DFT results

* amorphous InGaZnO4, O atom (bonded to 2 In and 1 Zn; 3.72 Å from the defect) at an O vacancy holding two H (charge +2; as one H on metal and a hydroxyl; the missing O was bonded to 3 In; nearest metals In at 2.0 Å, In at 2.1 Å, In at 2.3 Å, Zn at 3.1 Å and In at 3.2 Å): r²SCAN (remark: such values missed their lab check; a learned potential made the glass) quadrupole coupling C_Q of ¹⁷O 3.25 MHz, field-gradient asymmetry η 0.18
* amorphous ternary oxide containing indium and zinc in a mole ratio of 1 to 3, O atom (neighbours Zn at 1.96 Å (which has 4 O), Zn at 2.01 Å (4 O), Zn at 2.12 Å (5 O), In at 2.21 Å (6 O); H at 2.19 Å; 2.19 Å from the defect) at interstitial H (charge 0; as H on metal; nearest metals Zn at 1.9 Å, Zn at 2.2 Å, Zn at 2.7 Å, Zn at 2.7 Å and Zn at 2.9 Å): LAK on r2SCAN geometries (remark: a learned potential made the glass; this form is never the stable one in HSE06) isotropic ¹⁷O hyperfine coupling -67.0 MHz, principal ¹⁷O hyperfine value (smallest in size) -41.0 MHz, principal ¹⁷O hyperfine value (middle in size) -41.0 MHz, principal ¹⁷O hyperfine value (largest in size) -119 MHz
* orthorhombic molybdenum mononitride [Pnma, No. 62], neutral molybdenum-site vacancy: optB86b-vdW on r2SCAN geometries (remark: not checked against measurements; the perfect host can distort, which makes this less sure) formation energy (against bulk Mo) 1.07 eV
* bcc elemental tantalum, substitutional zirconium impurity: GGA-PBEsol (remark: this method missed its lab check) isotropic principal value of the elastic dipole (positive if it expands the crystal) 4.5 eV
* SiF2I2 on tetragonal WSi2(112) with Si termination: r2SCAN+rVV10//rev-vdW-DF2 (remark: the same calculation in rev-vdW-DF2 missed its lab check) adsorption energy (negative if bound) -0.56 eV, formation energy (against HF(g), SiH4(g), HI(g) and H2(g)) -4.55 eV
* adsorbed (CH3)3CNH2 on N/Ti-terminated TiN(100): r2SCAN+rVV10//rev-vdW-DF2 (remark: the same calculation in rev-vdW-DF2 missed its lab check on binding energies) harmonic free energy of adsorption at 10 Pa (200 °C) 0.11 eV, harmonic free energy of adsorption at 10 Pa (300 °C) 0.37 eV, harmonic free energy of adsorption at 10 Pa (400 °C) 0.62 eV
* tetragonal titanium monoaluminide [P4/mmm, No. 123], F bound to the Ti vacancy, F coordinated by 4 Ti, one Al displaced from its lattice site onto the Ti sublattice: r²SCAN (remark: not checked against measurements; run without spin, though r2SCAN would give the crystal moments) binding energy of interstitial F to the vacancy (positive if they attract, without zero-point energy) 1.06 eV, binding energy of interstitial F to the vacancy (positive if they attract, with zero-point energy) 1.07 eV
* Ni5Al3 [Cmmm], jump of one host Ni atom into a neighboring Ni vacancy, 2.6 Å jump with fractional vector 0.28, 0, 0.5, from the 2a Ni site to the 4h Ni site, with the a axis shorter than b: GGA-PBEsol (remark: not checked against measurements) energy barrier 1.92 eV, energy barrier of the reverse jump 1.47 eV
* CH2C(CH)CH2* → CH2C(C)CH2* + H* on the N-terminated ε-TaN(10-11) surface: harmonic transition-state theory on rev-vdW-DF2 (remark: this method missed its lab check on barriers) log10 of the forward rate constant in s⁻¹ (200 °C) 5.8, log10 of the forward rate constant in s⁻¹ (300 °C) 7.1, log10 of the forward rate constant in s⁻¹ (400 °C) 8.0, log10 of the backward rate constant in s⁻¹ (300 °C, per site at unit coverages) 4.0
* dissociative electron attachment to gas-phase SbOBr3 yielding Br⁻ and SbOBr2: B2GP-PLYP-D3(BJ)//ωB97X-D3(BJ) (remark: not checked against measurements) thermochemical threshold energy at 0 K -0.90 eV
* bare Ru(0001), reaction MoOF4 → MoOF3* + F*, 1.01 nm² cell, gas at 10 Pa: transition-state theory on optB88-vdW//r2SCAN+rVV10 (remark: r2SCAN+rVV10 missed its lab check on sticking probabilities; a higher saddle may lie on the way; the adsorbed molecule has a nearly broken bond; the product can fall back, so it assumes a further step that takes 1 s) log10 of the net rate per site in s⁻¹, ignoring competing reactions (150 °C) 2.6, log10 of the net rate per site in s⁻¹, ignoring competing reactions (250 °C) 2.2, log10 of the net rate per site in s⁻¹, ignoring competing reactions (350 °C) 1.9, log10 of the net rate per site in s⁻¹, ignoring competing reactions (450 °C) 0.9
* (-111)-oriented monoclinic ZrO2 after surface hydroxylation (4.5 × 10¹⁴ OH/cm² in bridging sites), Cl atom (bonded to Hf, and to Zr of the surface; one of 2 alike) of intact adsorbed HfCl4, adsorbed at an areal density of 0.75/nm²: HSE06 ΔSCF on r2SCAN+rVV10 geometries (remark: not checked against measurements; a bond of the surface opens) core-level Cl 2p3/2 binding-energy shift (relative to Cl bonded to Hf in gaseous HfCl4) -2.59 eV
* monoclinic hafnium(IV) oxide [P21/c, No. 14], hydrogen–oxygen complex (H(i)–O(i)), charge 0, spin 1/2, about C1 symmetry, nucleus: O with 1 H at 0.97 Å and 3 Hf at 2.26 to 2.38 Å, part of the defect, 2.02 Å from the atom with the most spin: DD-PBE0 on HSE06 geometries (remark: this charge is never the stable one) isotropic ¹⁷O hyperfine coupling a -75.0 MHz, axial ¹⁷O hyperfine coupling b (A∥ = a + 2b) -44.4 MHz, quadrupole coupling eQVzz/h of ¹⁷O 4.53 MHz, net spin on the atom (in its Voronoi cell) 0.246 electrons
* transition state of the gas-phase reaction Hf(CH3O)3Cp + Si(NH2)4 → Hf(CH3O)3(NH2) + Si(NH2)3(cyclo[CHCHCHCHCH]), singlet path, step 2 of 2; second reactant: a molecular model of an amino group; surface modeled: silicon nitride: ωB97X-D3(BJ) (remark: another of the model's groups binds in the highest saddle, which may lie too low) magnitude of the imaginary frequency 71 cm-1, Hf-N distance (additional bond between the two reactants) 2.39 Å, Hf-N Mayer bond order (additional bond between the two reactants) 0.38, total Hirshfeld charge on the first reactant's atoms -0.04 e
* aqueous cleavage of the Si-Si bond of Si(OSiH3)3-SiH3 (a cluster model of silicon under its native oxide) by water, 3 additional explicit water molecules, pure water, associative mechanism: LC-ωPBE-D3(BJ)/SMD//B3LYP-D4 (remark: this method missed its lab check) Gibbs energy of the third intermediate relative to the separated reactants (with the bond broken and a new group on the center, 25 °C) 98.0 kJ/mol, Gibbs energy of the product complex relative to the separated reactants (25 °C) -89.0 kJ/mol
* bare Ir(111) slab, C atom (bonded to H, O and 2 C) of intact adsorbed iPrOH, adsorbed at an areal density of 0.98/nm²: r2SCAN ΔSCF on r2SCAN+rVV10 geometries (remark: not checked against measurements) core-level C 1s binding-energy shift (relative to C bonded to H, O and 2 C in gaseous iPrOH, after adding the adsorbate-free surface's work function) -0.70 eV, initial-state part of the C 1s shift (relative to C bonded to H, O and 2 C in gaseous iPrOH, after adding the adsorbate-free surface's work function) 1.69 eV, final-state (screening) part of the C 1s shift (relative to C bonded to H, O and 2 C in gaseous iPrOH, after adding the adsorbate-free surface's work function) -2.39 eV
* wurtzite Al0.75Sc0.25N with oxygen substituted on 6.25% of anion sites and a compensating cation-vacancy concentration of 2.08% of cation sites, (0001) film, equibiaxial strain 0%, one SQS realization (Al35Sc12N45O3), single polarization domain: GGA-PBEsol (remark: not checked against measurements) elastic constant C11 298 GPa, elastic constant C12 141 GPa, elastic constant C13 119 GPa, elastic constant C33 227 GPa, elastic constant C44 93 GPa
* first transition state in the aqueous cleavage of the Si-O bond of Si(CH3)2(OH)-OSiH3 (a cluster model of a low-k organosilicate) by acid hydrolysis with H3O⁺, 3 further explicit waters, etchant at 1 mol/L, associative path; at this point: Si-O forms and H transfer: B3LYP-D4/C-PCM Si-O distance (bond to the leaving group) 1.840 Å, magnitude of the imaginary frequency 139 cm-1, Si-O distance (forming bond) 2.265 Å, angle between the forming bond and the bond to the leaving group 169 degrees
* reaction AlCl3* → AlCl2* + Cl* on Al/Ni-terminated NiAl(110) precovered with 7.5 Cl per nm², surface cell area 0.94 nm²: RPBE//rev-vdW-DF2 (remark: the barrier may be too high, as the path starts above the reactants' lowest state; the saddle has no imaginary mode on a rigid slab) energy of the transition state less that on the clean surface, both relative to the gas 2.44 eV
* A15 Mo3Ge [Pm-3n]: TASK (remark: not checked against measurements) ballistic conductance per area (across the (001) plane) 0.821 ×10¹⁵ S/m², ballistic conductance per area (across the (110) plane) 0.786 ×10¹⁵ S/m², ballistic conductance per area (across the (111) plane) 0.785 ×10¹⁵ S/m², ballistic conductance per area (mean over all planes) 0.798 ×10¹⁵ S/m²
* the reaction N2* → 2 N* on Mo(110) precovered with 12.5 NH per nm², 1.12 nm² cell: r2SCAN+rVV10//rev-vdW-DF2 (remark: the same calculation in rev-vdW-DF2 missed its lab check on clean surfaces' barriers; the layer rearranges into a higher form than its reference, and a lower one may exist) activation barrier from the adsorbed reactant 1.09 eV, reverse activation barrier from the separately adsorbed products 3.09 eV, energy of the transition state relative to the gas-phase reactant 0.46 eV, energy of the transition state less that on the clean surface, both relative to the gas 1.57 eV
* benzotriazole adsorbed on α-cristobalite SiO2(101) with 4.9 single silanols per nm², 0.61 intact molecules per nm²: HSE06-D3//r2SCAN+rVV10 (remark: the same calculation in r2SCAN+rVV10 missed its lab check) adsorption energy (negative if bound) -1.18 eV
* amorphous InGaZnO_x (In/Ga/Zn molar ratio 1/1/4), sample 4, generated by quenching, no defect introduced: HSE06 ΔSCF on r2SCAN geometries (remark: such values missed their lab check; a learned potential made the glass) change in the mean binding-energy difference O 1s less In 3d (relative to crystalline In2O3) 0.01 eV, change in the mean binding-energy difference O 1s less Ga 2p (relative to crystalline β-Ga2O3) -0.32 eV, change in the mean binding-energy difference O 1s less Zn 2p (relative to crystalline ZnO) -0.37 eV
* amorphous Ga2O3 (a-Ga2O3), O atom (neighbours Ga at 1.85 Å (which has 4 O), Ga at 1.89 Å (5 O), Ga at 2.04 Å (5 O); 2.37 Å from the defect) at an O vacancy (charge +2; the missing O was bonded to 3 Ga; nearest metals Ga at 2.1 Å, Ga at 2.1 Å, Ga at 2.3 Å, Ga at 2.7 Å and Ga at 3.1 Å), 1 eV broadening, energies calibrated against the measured ZnO peak: r2SCAN with a full core hole (remark: such values missed their lab check; a learned potential made the glass) onset of the O K-edge absorption (where the cross-section reaches 0.25 Mb) 532.69 eV, centroid of the O K-edge absorption (over 528 to 548 eV) 538.69 eV, peak energy of the O K-edge absorption (1st of 2 peaks) 534.1 eV, peak energy of the O K-edge absorption (2nd of 2 peaks) 540.4 eV